Calculated properties

periclase (MgO), B_Mg–Sc_Mg pair, Cs-symmetric defect, net charge -1
functional: HSE06 at r2SCAN's lattice
B–O bond length at the defect: 1.370 Å